Simulation summary

Pd₂Rb₄AsP₃ [Pm, No. 6]
functional: DFT-HSE06
remark: doubtful: it includes the strain energy of another functional's geometry
energy of mixing ΔE_mix (reference states: Rb₂PdP₂ and Rb₂PdAs₂, both in space group Cmcm): 3.544 meV per atom